DFT results

Formula	System	Functional	Result
aluminum-doped HfO2, antipolar orthorhombic phase (Pbca), 12.5% of cation sites doped, 3.12% of oxygen sites vacant as compensation	coherent with the (111) plane of the polar phase at -2% biaxial strain, in its own most stable orientation, one SQS supercell (Hf28Al4O62)	r²SCAN+rVV10	mean Bader charge on Al atoms 2.60 e; mean Bader charge on Hf atoms 2.72 e; mean Bader charge on O atoms -1.40 e
layered hexagonal phase of AlN containing gallium at 4.17% and lanthanum at 4.17% of the cation sites, constrained to stay flat	no applied stress, one SQS realization with cell contents Al44Ga2La2N48	r²SCAN+rVV10	mean Bader charge on Al atoms 2.52 e; mean Bader charge on Ga atoms 1.70 e; mean Bader charge on La atoms 1.77 e; mean Bader charge on N atoms -2.45 e